Computed values

According to PBEsol, the band of the symmetric Si-O stretch of O bonded to C and Si (mixed with the symmetric Si-O stretch of O bonded to two Si; motion of the slab's own bonds; one mode per cell) at the reacting site after the step O-H* + Si(nPr)(OMe)3 → O-Si(OMe)3* + C3H8 on amorphous SiO₂ slab bearing 4.1 OH per square nanometer of surface (1.5 nm² cell) (remark: such values missed their lab check in r2SCAN+rVV10; one small patch, and a learned potential made the glass; the product may have lower forms; less sure, as it couples to atoms that were held) has a harmonic vibrational frequency of 614 1/cm.